ωB97M-V//ωB97X-D3(BJ) gives the gas-phase negative-ion formation process CH + e⁻ → H + C⁻ (remark: not checked against measurements) a thermodynamic threshold (T = 0 K) of 2.13 eV.

LAK + Boltzmann transport with a constant mean free path predicts that hexagonal Al1 C3 Ta4 [P6₃/mmc, #194] (r2SCAN structure) (remark: not checked against measurements) has a relative resistivity change in a transverse magnetic field (orbital effect, averaged over three axes, B times mean free path of 100 T nm) of 2.6 %, a relative resistivity change in a transverse magnetic field (orbital effect, averaged over three axes, B times mean free path of 1000 T nm) of 53 %, an orbital contribution to the longitudinal magnetoresistance at Bλ = 100 T nm, averaged over x, y and z of 1.2 % and an orbital contribution to the longitudinal magnetoresistance at Bλ = 1000 T nm, averaged over x, y and z of 18 %.

r²SCAN predicts that wurtzite-type AlN with boron substituted on 16.7% of the cation sites ((0001) film at +1% biaxial strain, one quasi-random Al40B8N48 cell, uniform polarization reversal through the layered hexagonal structure) (remark: the same calculation in r2SCAN+rVV10 missed its lab check; real films switch at far lower fields) has an Ec (intrinsic, max. path slope, forward) of 35.3 MV/cm and an intrinsic coercive field from the maximum slope of the switching path, backward of 34.6 MV/cm.

GGA-PBEsol gives Ta_4 on O-terminated TiN(111), O filling every site of the next N layer (lowest form found, unreacted with the surface) (remark: the same calculation in r2SCAN+rVV10 missed its lab check; a much lower form may have been missed; a larger cell may hold a lower, longer shape; rests on an intact structure that is metastable against reacting with the surface; an idealized termination) an energy gain per atom on clustering of isolated adatoms (positive if clustering is favourable) of -0.26 eV, an E_(N−1) + E1 − EN (adsorbed clusters and isolated adatom) of 0.71 eV, a formation energy per atom with respect to bulk metal of 2.42 eV, an Eb/n relative to isolated gas-phase atoms (positive = bound) of 6.52 eV and an E_frag (2 + 2 atoms, fragments adsorbed) of 3.54 eV.

r²SCAN gives CsCl-type NiAl (remark: not checked against measurements) a squared free-carrier (Drude) plasma energy of 53.2 eV².

rev-vdW-DF2 predicts that BOCH(CH2N(CH3)2)(CH3) adsorbed on Cu(111) has a minimum adsorbate–surface B–Cu distance of 2.04 Å, an intramolecular B–O bond length of the adsorbed species of 1.33 Å, an intramolecular O–C bond length of the adsorbed species of 1.47 Å, a r_max(C–C), adsorbate-internal bonds of 1.54 Å and a max. C-N bond length (adsorbate) of 1.48 Å.

LAK + Boltzmann transport with a constant mean free path predicts that Li2Ni12P7 [P-6] (r2SCAN structure) (remark: not checked against measurements) has a relative resistivity change in a transverse magnetic field (orbital effect, averaged over three axes, B times mean free path of 100 T nm) of 2.2 %, a relative resistivity change in a transverse magnetic field (orbital effect, averaged over three axes, B times mean free path of 1000 T nm) of 66 %, an orbital contribution to the longitudinal magnetoresistance at Bλ = 100 T nm, averaged over x, y and z of 1.1 % and an orbital contribution to the longitudinal magnetoresistance at Bλ = 1000 T nm, averaged over x, y and z of 23 %.

LDA gives zinc- and tin-codoped wurtzite AlN, with 8.33% and 8.33% of cation sites occupied, respectively (stress-free, one quasi-random Al40Zn4Sn4N48 cell) (remark: the same calculation in r2SCAN+rVV10 missed its lab check) an optical dielectric constant normal to the c-axis of 4.87 and an ε∞ (E ∥ c) of 5.18.

PBEsol with a finer k-mesh on r²SCAN+rVV10 geometries gives the Pt(001)/P4mm-PbTiO₃(001)/Pt(001) junction in short circuit (17 cation planes thick, ending in PbO, at -2% biaxial strain, fcc Pt strained to fit the film, abrupt single-domain model) (remark: the same calculation in r2SCAN+rVV10 missed its lab check; includes any change in the interface's bonding) a ΔΦB for electrons (P away from electrode − P toward electrode) of 0.62 eV.

r²SCAN+rVV10 predicts that acetylacetone (enol) adsorbed on θ-TaN(0001), with a full layer of NH in the places of the next N (coverage 1.12 per nm², intact) (remark: an idealized termination) has a total Bader charge summed over the adsorbate atoms, net of nuclear charge of -0.03 e and a ΔΦ of 0.02 eV.

r²SCAN+rVV10 gives the reaction Si-H* + PH2(tBu) → Si-PH2* + isobutane (PH2(tBu) = (tert-butyl)phosphine) on Si(110) covered by a monolayer of hydrogen (one atom bound to each uppermost Si) (1.25 nm² cell) (remark: not checked against measurements) a reaction energy from the separated reactants to the separated products of -0.66 eV.

rev-vdW-DF2 gives HCHO(ads) on Ru(0001) with an initial EtCp coverage of 1.9 per nm² (1.59 nm² cell) (remark: this method missed its lab check on clean surfaces) a binding energy to the surface (negative if bound) of -1.31 eV.

HSE06 on r²SCAN geometries gives an O atom (bonded to 1 In, 2 Ga and 1 Zn; 2.86 Å from the defect) at interstitial H (charge -1; as H on metal; nearest metals In at 1.8 Å, Zn at 2.7 Å, Zn at 2.7 Å, Ga at 2.9 Å and Ga at 3.3 Å) in reduced-density amorphous InGaZnO₄ (ρ = 5.24 g cm⁻³) (remark: such values missed their lab check; a learned potential made the glass; usually not the lowest form at this charge) a ¹⁷O quadrupole coupling C_Q (eQV_zz/h) of 3.99 MHz.

RPBE-D3//r²SCAN+rVV10 predicts that SiH₄/β-Si₃N₄(0001) with 6.0 Cl nm⁻² and 6.0 NH nm⁻² (coverage 0.67 per nm², intact) (remark: not checked against measurements) has a ΔE_ads (negative means binding) of -0.16 eV.

ωB97M-V//r²SCAN+rVV10 gives the reaction N-H* + Si2H6 → N-SiH3* + SiH4 on amorphous Si₂N₂O surface terminated with 1.7 NH₂, 3.4 OH and 3.4 NH groups per nm² (1.18 nm² cell) (remark: not checked against measurements; its edge-sharing tetrahedra may be unusually reactive; one patch of a glass that a learned potential made; the slab has a lower form) a reaction energy to the adsorbed products, relative to the separated reactants of -0.87 eV, a reaction energy from the separated reactants to the separated products of -0.60 eV and an E_des of the gaseous product of 0.27 eV.

ωB97M-V//PBE0-D3(BJ) predicts that the gas-phase reaction BMe(OMe)2 → BMe(OMe) + OMe (remark: not checked against measurements) has a BDE at 298 K of 560.9 kJ mol⁻¹, a Gibbs free energy of reaction at 298 K and 1 bar of 507 kJ mol⁻¹, a Gibbs free energy of reaction at 500 K and 1 bar of 470 kJ mol⁻¹ and a Gibbs free energy of reaction at 700 K and 1 bar of 433 kJ mol⁻¹.

PBEsol + non-self-consistent spin-orbit coupling on rescaled r²SCAN geometries gives a free-standing 1.09 nm thick (110) film of Ir [Fm-3m] (8 atomic layers, with 9.5 H atoms/nm² adsorbed in an ordered layer on the top face, 300 K, current along [1-10]) (remark: not checked against measurements; for the clean film: a lower magnetic state may have been missed; for the clean film: functionals differ widely on its moments) a G_bal/G_bal,clean along the same crystal direction of 1.11.

PBEsol ΔSCF on r²SCAN+rVV10 geometries gives an F atom (in F4W; bonded to W, and to Ru of the surface) of reacted WF6 (split into F4W (on Al and Ru) and 2 × F (on Al and Ru)) on bare RuAl(110) (coverage 1.00 per nm²) (remark: not checked against measurements; other products may be lower) a F 1s BE shift (after adding the work function of the surface without adsorbates, reference: F attached to W in WF₆ vapor) of -3.71 eV.

LC-ωPBE-D3(BJ)/SMD//B3LYP-D4 gives silicon–oxygen bond rupture by HF together with a second HF in water for the Si(CH₃)(OH)₂–OSiH₃ cluster representing a low-k organosilicate (3 further explicit waters, etchant at 1 mol/L, its parts already together, associative path) (remark: this method missed its lab check; in ωB97M-V/SMD it lies below a neighboring minimum, so is no barrier from that side) a G(TS3, Si-O breaking) − ΣG(isolated reactants) at 25 °C of 52.0 kJ mol⁻¹.

HSE predicts that a H interstitial paired with Cl incorporated on the O sublattice in sapphire (Al₂O₃) (charge +1, spin 1/2, about C1 symmetry, nucleus: O with 4 Al at 1.78 to 1.97 Å, 2.09 Å from the atom with the most spin) (remark: this charge is never the stable one) has a principal component of A(¹⁷O) with the smallest absolute value of -21.9 MHz, an intermediate-magnitude principal value of the ¹⁷O hyperfine tensor of -22.0 MHz, a principal component of A(¹⁷O) with the largest absolute value of -50.1 MHz and a core correction A1c to the ¹⁷O Fermi-contact hyperfine coupling of 7.03 MHz.

r²SCAN predicts that Fe-doped polar orthorhombic HfO₂ (Pca2₁) with Fe on 18.8% of cation sites and charge-compensating vacancies on 4.69% of O sites (stress-free, one quasi-random Hf26Fe6O61 cell, uniform polarization reversal with oxygen crossing the cation planes, through Pbcm) (remark: not checked against measurements; an electronic state is unsure) has a ferroelectric switching energy barrier of 177.3 meV per formula unit, an energy offset of the reversed-polarization state from the starting state, without dopant migration of 12.0 meV per formula unit and a half the switched polarization along c of 75.9 μC/cm2.

ωB97M-V without VV10//ωB97X-D3(BJ) predicts that gaseous NiH2 (name: nickel dihydride) (remark: a ground state's spin is unsure) has a dipole moment of 1.97 D.

r²SCAN+rVV10 predicts that the etch step *TiCl + HCl(g) → *TiCl-Cl + H (on 1 O) (HCl splitting its H-Cl bond; once the site has reacted with 1 HCl) on clean anatase TiO₂ (101) slab (1.16 nm² cell) has a ΔZPE of adsorption before reaction of 0.05 eV.

B3LYP-D4/C-PCM with no outer waters gives the [BiF₂(OH)(H₂O)₂] species in an aqueous medium (distorted square pyramidal, singlet) a shortest bonded Bi–F distance of 2.150 Å, a Bi–F bond length (max) of 2.160 Å, a Bi–OH bond length of 2.132 Å, a shortest Bi–OH2 bond length of 2.651 Å and a longest Bi–O(H2O) bond of 2.684 Å.